r2SCAN+rVV10 on rescaled PBEsol geometries run on iridium in Fm-3m, #225, (650) surface plane, miscut from (110), without reconstruction (remark: not checked against measurements) finished: work function = 5.00 eV [expt.: Ir (fcc, Fm-3m): work function = 5.3 eV (polycrystal)]
r2SCAN run on interstitial H near the Al2O3–GaAs(001) interface (As-terminated GaAs), 4.4 Å into the amorphous Al2O3 from interface 1, the upper As-terminated (001) face of GaAs against Al2O3, bonded to 1 O at charge +1, bonded to 1 Al at charge -1, Fermi level at the VBM of GaAs, against H2 molecules (remark: one site in one model; not checked against measurements) finished: E_form(q = +1) = 0.56 eV
PBE0-D3(BJ)//ωB97X-D3(BJ) run on the gas-phase dissociative electron attachment e⁻ + NbCl5(NCMe) → NbCl5⁻ + MeCN, NCMe: acetonitrile (remark: not checked against measurements) finished: thermochemical reaction threshold ΔE(0 K) = -2.41 eV
HSE06 on r2SCAN+rVV10 geometries run on wurtzite Zn0.67Mg0.33O in which Li replaces 4.17% of the cations and 2.08% of the O sites are left vacant for charge compensation, cell relaxed to zero stress, single Zn30Mg16Li2O47 SQS, lowest-energy polarization inversion path found with no imposed uniformity, 48 f.u. (remark: not checked against measurements; its saddle is one of uniform reversal) finished: switching barrier E_b = 54.4 meV per formula unit